Calculated properties

formula & symmetry & case & expt. & theory & remark & result \\
\hline
Zn$_{6}$S$_{3}$SeTe$_{2}$ & P3m1, #156 & - & - & r2SCAN & without LO-TO splitting & highest optical phonon frequency at Γ 331 cm^-1 \\
CaPdZnGa & R3m & - & - & PBEsol & - & Debye temperature Θ$_{D}$ from the average sound velocity 270.1 K \\
AlB$_{4}$N$_{5}$ & I$\bar{4}$m2, #119 & at 7.5 GPa & - & r²SCAN50 & - & computed VBM–CBM gap 7.65 eV \\
InGa$_{5}$P$_{5}$As & P3m1, #156 & - & - & B3LYP & - & computed E$_{g}$^dir 2.049 eV \\
laitakarite (Bi$_{4}$Se$_{3}$) & R$\bar{3}$m, #166 & +3% biaxial strain in the (0001) plane, other dimensions held & - & r²SCAN+D3(BJ) & - & lowest zone-center optical phonon frequency (negative if imaginary) 17.44 cm^-1 \\
Pb2TiNbO6 & P4/mmm & +1% biaxial strain in the (001) plane & - & PBEsol & - & volume 12.8 Å3/atom \\
Ag$_{2}$AuIn & R3m, #160 & on the lattice of Ag2ZnIn & - & PBEsol & - & product of resistivity and electron mean free path along the c direction 11.49 10⁻¹⁶ Ω m² \\
RbAg$_{3}$Te$_{2}$ & P$\bar{3}$m1, #164 & - & - & HSE06 & - & computed VBM–CBM gap 2.39 eV \\
ZnSnSSe & R-3m & - & - & PET-MAD-S 1.6 (machine-learned potential) & - & G$_{VRH}$ 23.13 GPa; Hill-averaged Young's modulus 62.42 GPa; stiffness matrix element C11 96.85 GPa; stiffness matrix element C12 58.45 GPa; stiffness matrix element C13 50.10 GPa; stiffness matrix element C33 110.9 GPa \\
Sr$_{2}$Mg$_{3}$CdIn$_{2}$Sn$_{2}$ & C2, #5 & - & - & PBEsol & - & DOS within ~0.4 eV of E$_{F}$ 0.282 states/eV per atom; largest normal-mode wavenumber at the simulation cell's Brillouin-zone center 251.1 cm^-1; SrMg$_{2}$InSn–SrCd$_{2}$InSn mixing energy (I4mm endmembers as reference) -6.382 meV per atom \\
Cs$_{2}$RbKCl$_{2}$F$_{2}$ & P2/m, #10 & - & - & r2SCAN & - & volume 32.6 Å3/atom \\
MgNi$_{2}$In & P4/mmm, #123 & - & - & rev-vdW-DF2 & - & DOS within ~0.2 eV of E$_{F}$ 0.592 states/eV per atom; average electron speed at the Fermi level 5.015 10⁵ m/s \\
SrLaFe$_{2}$O$_{6}$ & Fm$\bar{3}$m, #225 & - & - & PBEsol+DMFT & - & largest lasting magnetic moment of any d shell in the paramagnetic regime 4.112 Bohr magnetons; maximum instantaneous local moment of a d shell 4.220 Bohr magnetons \\
B20 MnSi & - & - & ordered moment = 0.4 μB (B20, for Mn, approximate, helical ordered state) & r2SCAN & - & DOS within ~0.2 eV of E$_{F}$ 0.277 states/eV per atom; spin polarization near E$_{F}$ -50.39 %; maximum atom-resolved spin moment 2.251 Bohr magnetons \\
HfTi2Cu3 & P-3m1 & on the lattice of HfTi2Zn3 & - & r²SCAN+D3(BJ) & - & magnetization M 0.48 μB per atom \\
Cd$_{6}$SeTe$_{5}$ & P$\bar{4}$m2, #115 & on the lattice of Hg6SeTe5 & - & HSE06 & - & computed E$_{g}$^dir 1.492 eV \\
double perovskite Sr2AlTaO6 & Fm-3m & +3% biaxial strain in the (110) plane & unstrained Sr(Al0.5Ta0.5)O3 (cubic, Fm-3m): static permittivity = 11.78 (ordered) & r2SCAN & - & static dielectric constant ε$_{0}$ 33.0 \\
Na$_{4}$HgSb$_{2}$ & R$\bar{3}$m, #166 & - & - & r²SCAN+rVV10 & - & computed E$_{g}$^dir 1.177 eV \\
NbMo2Se2Te4 & P3m1 & -4.5% biaxial strain in the (0001) plane & - & r2SCAN & - & DOS within ~0.2 eV of E$_{F}$ 0.436 states/eV per atom \\
Ti$_{3}$Zn$_{2}$Sn & P4/mmm, #123 & on the lattice of Ti3Zn2Ga & - & HSE06 & - & DOS within ~0.2 eV of E$_{F}$ 0.573 states/eV per atom \\
SrAgSi$_{3}$ & I4mm, #107 & +2.4% biaxial strain in the (110) plane, other dimensions held & - & PBEsol & without LO-TO splitting & highest optical phonon frequency at Γ 331 cm^-1 \\
WO$_{3}$ & Pbcm, #57 & +1.5% uniaxial strain along [100], other dimensions held & - & PET-OMat-S (machine-learned potential) & doubtful & ΔE vs. the undeformed cell 2.787 meV per atom; axial stress under uniaxial loading (tensile positive) 3.564 GPa \\
NaBiSe$_{2}$ & R$\bar{3}$m, #166 & - & - & r2SCAN & - & computed E$_{g}$^dir 1.610 eV \\
TiSiO$_{4}$ & C222$_{1}$, #20 & - & - & PBEsol & - & enthalpy of formation -2.93 eV per atom \\
In$_{2}$Ga$_{2}$PSb$_{3}$ & Cm, #8 & at 4.5 GPa & - & r²SCAN+D3(BJ) & - & computed E$_{g}$^dir 0.816 eV \\
Ta$_{3}$P$_{5}$ & Cmcm, #63 & -1.5% biaxial strain in the (010) plane & - & r²SCAN+SOC & - & DOS within ~0.4 eV of E$_{F}$ 0.517 states/eV per atom \\
YCuOTe & P4/nmm & - & - & PBEsol & - & G$_{VRH}$ 34.92 GPa; Hill-averaged Young's modulus 91.95 GPa; stiffness matrix element C11 170.3 GPa; stiffness matrix element C12 49.66 GPa; stiffness matrix element C13 55.54 GPa \\
NaRb2TlF6 & R-3 & - & - & PBEsol & - & computed VBM–CBM gap 3.73 eV \\
PtRh & P4/mmm, #123 & - & - & PET-MAD-S 1.6 (machine-learned potential) & - & volume 14.5 Å3/atom \\
HfCrSi2C4 & P3m1 & on the lattice of HfTaSi2C4 & - & r2SCAN & - & magnetization M 0.25 μB per atom \\
SbAsO4 & I41/a & - & - & PBEsol & doubtful: the cell is unstable against strain in DFT & stiffness matrix element C11 197.2 GPa; stiffness matrix element C12 167.2 GPa; stiffness matrix element C13 96.72 GPa; stiffness matrix element C33 181.3 GPa \\
LiMgSeI & R3m & - & - & PET-OMat-S (machine-learned potential) & - & lowest zone-center optical phonon frequency (negative if imaginary) 37.39 cm^-1; κ$_{l}$,avg (300 K) 6.068 W/mK; in-plane (⊥ c) lattice thermal conductivity at 300 K 7.044 W/mK; c-axis lattice thermal conductivity at 300 K 4.117 W/mK; isotopically pure lattice thermal conductivity κ$_{pure}$ at 300 K, averaged over x, y and z 6.195 W/mK \\